First-principles data

r2SCAN meta-GGA run on monoclinic Gd2O3 in C2/m, at 300 K finished: lattice thermal conductivity = 2.9 W/mK, κ_lat without phonon-isotope scattering = 2.9 W/mK, polycrystalline lattice thermal conductivity (100 nm grain size) = 2.2 W/mK, lattice thermal diffusivity αL = 1.2 mm²/s, isochoric heat capacity per unit volume = 2.40 MJ/(m³ K), anharmonic phonon linewidth as a percentage of phonon frequency (weighted by heat capacity) = 5.0; vs measured: Gd2O3 (Ia-3): thermal conductivity 0.1 W/(cm K)
r2SCAN meta-GGA run on orthorhombic dibarium silicate in Pnma, No. 62, at 300 K finished: frequency below which phonons contribute 50% of κL in 100 nm grains = 54 1/cm, frequency below which phonons contribute 90% of κL in 100 nm grains = 255 1/cm
r2SCAN meta-GGA run on rhombohedral Be₂(BO₃)F in R-3c, No. 167 finished: mean polar LO phonon energy = 122 meV
r²SCAN+rVV10 run on tetragonal BiIn₂Se₄ in P4/nnc, No. 126, at 600 K finished: 50% thermal conductivity accumulation frequency = 23 1/cm, 90% thermal conductivity accumulation frequency = 78 1/cm
r²SCAN with spin–orbit coupling run on AgBiOS in P4/nmm, electrons (remark: The undoped crystal's own electrons and holes change the coefficient by 10 μV/K or more up to 10¹⁸ per cm³ at 900 K, and the second set's often at heavier doping and lower temperature too. Those values hang on the gap, and on giving electrons and holes the same relaxation time. r2SCAN usually makes a gap too narrow. HSE06 gives these bands a gap of 1.12 eV) finished: thermopower S with 1e+18 carriers/cm³ at 300 K = -330 μV/K, thermopower S with 1e+19 carriers/cm³ at 300 K = -151 μV/K, thermopower S with 1e+20 carriers/cm³ at 300 K = -55 μV/K
r²SCAN+rVV10 run on SnSe2 in R-3m, at 600 K finished: v_median of heat carriers along the axis of largest κ = 2.1 km s⁻¹, median τ of heat-carrying phonons along the κ_max direction = 4.5 ps
r2SCAN meta-GGA run on tetragonal Rb₂HgO₂ in I4/mmm, No. 139 finished: highest polar longitudinal optical phonon frequency = 689 1/cm
r²SCAN+U run on trigonal Ag₂FeScO₄ in P-3m1, No. 164 finished: phonon free energy Fph(50 K) = 57 meV per atom, phonon free energy Fph(100 K) = 54 meV per atom, phonon free energy Fph(200 K) = 42 meV per atom, phonon free energy Fph(298 K) = 22 meV per atom, phonon free energy Fph(600 K) = -78 meV per atom, phonon free energy Fph(1000 K) = -267 meV per atom
HSE06 with spin–orbit coupling run on orthorhombic Ba₃Ga₂N₄ in Pnna, No. 52, p-type carriers finished: thermopower S with 1e+18 carriers/cm³ at 300 K = 677 μV/K, thermopower S with 1e+19 carriers/cm³ at 300 K = 479 μV/K, thermopower S with 1e+20 carriers/cm³ at 300 K = 284 μV/K, thermopower S with 1e+21 carriers/cm³ at 300 K = 108 μV/K
r2SCAN meta-GGA run on HfMoSi in Pnma finished: highest lattice vibrational frequency = 417 1/cm, average phonon frequency ⟨ω⟩ = 229 1/cm, Debye characteristic temperature from the first moment of the phonon spectrum = 439 K, widest phononic band gap = 102 1/cm, E_ZPE = 42.5 meV per atom, constant-volume specific heat capacity at 298 K = 0.220 J/g·K
r²SCAN with spin–orbit coupling run on trigonal InSiSe₃ in P-31m, No. 162 finished: S_undoped(900 K) with DOS scattering = -667 μV/K
r²SCAN+rVV10 and r²SCAN run on rhombohedral BaSrS₂ in R-3m, No. 166 finished: strongest IR peak position = 171 1/cm, maximum IR mode intensity = 950 km/mol, total infrared absorption intensity = 1441 km/mol, highest polar longitudinal optical phonon frequency = 275 1/cm
r2SCAN meta-GGA run on BaBi2Mo4O16 in C2/c finished: highest polar longitudinal optical phonon frequency = 975 1/cm
r²SCAN+rVV10 run on triclinic Sc₂Te₅O₁₃ in P-1, No. 2, at 600 K finished: lattice thermal conductivity along the a axis within a single 100 nm grain = 1.5 W/mK, grain-interior phonon thermal conductivity parallel to b at 100 nm grain size = 1.1 W/mK, lattice thermal conductivity along the c axis within a single 100 nm grain = 1.1 W/mK
r2SCAN meta-GGA run on trigonal Zr₁₀Ga₆N in P-31m, No. 162 finished: plasma frequency = 2.5 eV, rms electron speed at EF = 0.22 ×10⁶ m/s, N(EF) for both spins = 0.90 per eV per atom, Eliashberg coupling constant λ = 0.89, transport e-ph coupling strength (λtr) = 0.93, median phonon energy weighted by α_tr²F(ω)/ω = 14 meV
r²SCAN+U run on farringtonite-type cobalt orthophosphate, at 300 K finished: 50% thermal conductivity accumulation frequency = 62 1/cm, 90% thermal conductivity accumulation frequency = 158 1/cm
r²SCAN+rVV10 run on orthorhombic Ge₂S₃ in Pnma, No. 62 finished: constant-volume specific heat capacity at 298 K = 0.467 J/g·K
r2SCAN meta-GGA run on BaMo6Se6 in P-6 finished: E_form = -0.8 eV atom⁻¹
r2SCAN meta-GGA run on Ca4Bi2O9 in P-3c1 finished: direction-averaged coefficient of linear thermal expansion (CLTE) at 300 K = 8.4 10⁻⁶/K, mean coefficient of linear thermal expansion from 300 to 1000 K = 9.8 10⁻⁶/K, full-QHA average linear expansion coefficient α at 300 K = 8.7 10⁻⁶/K, average Gruneisen parameter at 300 K = 1.15, thermal pressure coefficient at 300 K = 2.7 MPa/K, relative volume increase due to zero-point motion = 0.75 % of volume
HSE06 with spin–orbit coupling run on orthorhombic Sr₃SiO in Imma, No. 74, conduction electrons finished: thermopower S with 1e+18 carriers/cm³ at 300 K = -366 μV/K, thermopower S with 1e+19 carriers/cm³ at 300 K = -184 μV/K, thermopower S with 1e+20 carriers/cm³ at 300 K = -62 μV/K
r²SCAN+rVV10 run on MgAl2Se4 in I-42m, at 300 K finished: κL along a = 15 W/mK, lattice thermal conductivity κl in the b direction = 15 W/mK, κL,c = 7.1 W/mK
r²SCAN with spin–orbit coupling run on rhombohedral CuNbN₂ in R-3m, No. 166 (remark: The undoped crystal's own electrons and holes change the coefficient by 10 μV/K or more up to 10¹⁸ per cm³ at 600 K and up to 10¹⁹ at 900 K, and the second set's often at heavier doping and lower temperature too. Those values hang on the gap, and on giving electrons and holes the same relaxation time. r2SCAN usually makes a gap too narrow. HSE06 gives these bands a gap of 1.12 eV) finished: S_undoped(300 K) with DOS scattering = 511 μV/K, S_undoped(600 K) with DOS scattering = 256 μV/K, S_undoped(900 K) with DOS scattering = 151 μV/K
r2SCAN meta-GGA run on orthorhombic ScGa in Cmcm, No. 63 finished: per-axis rms displacement of Sc atoms from equilibrium at 0 K = 0.048 Å, per-axis rms displacement of Ga atoms from equilibrium at 0 K = 0.042 Å
r2SCAN meta-GGA run on MgHgS2 in Pna21, at 300 K finished: frequency below which phonons contribute 50% of κL in 100 nm grains = 44 1/cm, frequency below which phonons contribute 90% of κL in 100 nm grains = 257 1/cm
r2SCAN meta-GGA run on orthorhombic SrCu₂O₃ in Cmmm, No. 65, at 300 K finished: v_median of heat carriers along the axis of largest κ = 2.9 km s⁻¹, median τ of heat-carrying phonons along the κ_max direction = 4.6 ps
r²SCAN+U run on tetragonal BaSr₂Fe₂O₆ in I4/mmm, No. 139, at 600 K finished: cubic anharmonicity of the forces at classical thermal amplitudes as a percentage of the harmonic term = 22, percentage share of four-phonon interactions in the scattering of heat-conducting phonons = 17, percentage of κ_lat carried by phonon coherences = 22
HSE06 with spin–orbit coupling run on monoclinic C₄H₈BNaO₄ in C2/c, No. 15, p-type carriers finished: thermopower S with 1e+18 carriers/cm³ at 900 K = 756 μV/K, thermopower S with 1e+19 carriers/cm³ at 900 K = 557 μV/K, thermopower S with 1e+20 carriers/cm³ at 900 K = 358 μV/K, thermopower S with 1e+21 carriers/cm³ at 900 K = 156 μV/K
r2SCAN meta-GGA run on niocalite Ca₇NbSi₄O₁₇F finished: Raman shift of the strongest line = 761 1/cm, percentage contribution of the strongest mode to the total integrated Raman intensity = 20, absolute Raman efficiency of the dominant peak = 48 ×10⁻⁹ per cm per sr, combined scattering efficiency of all Raman-active modes = 240 ×10⁻⁹ per cm per sr, average ion-clamped dielectric constant = 2.99
r2SCAN meta-GGA run on rhombohedral HgIn in R-3m, No. 166 finished: average on-site force constant of Hg = 40 N/m, average on-site force constant of In = 37 N/m
r²SCAN+rVV10 run on Sr5As2OS in P4/mmm finished: mean vibrational wavenumber of the Sr sublattice = 110 1/cm, mean vibrational wavenumber of the As sublattice = 119 1/cm, mean vibrational wavenumber of the O sublattice = 342 1/cm, mean vibrational wavenumber of the S sublattice = 154 1/cm
r²SCAN+rVV10 run on rhombohedral Ca₂AsI in R-3m, No. 166, at 300 K finished: lattice thermal conductivity along the a axis within a single 100 nm grain = 2.4 W/mK, grain-interior phonon thermal conductivity parallel to b at 100 nm grain size = 2.4 W/mK, lattice thermal conductivity along the c axis within a single 100 nm grain = 1.2 W/mK
r²SCAN+U run on orthorhombic MgCoSnO₄ in Imma, No. 74, at 600 K finished: frequency below which phonons contribute 50% of κL in 100 nm grains = 86 1/cm, frequency below which phonons contribute 90% of κL in 100 nm grains = 258 1/cm